First-principles data

NiTc2O8 [P213] by r²SCAN+U (remark: the magnetic order is undecided) => maximum local magnetic moment 1.71 Bohr magnetons, saturation magnetic polarisation Js 0.00 T, energy of the lowest non-ferromagnetic order relative to the ferromagnetic state -4 meV per magnetic atom
TiAsTe4 [Cm] by r²SCAN+D4 => density 6.28 g/cm^3, electronic DOS g(EF) 0.016 per eV per atom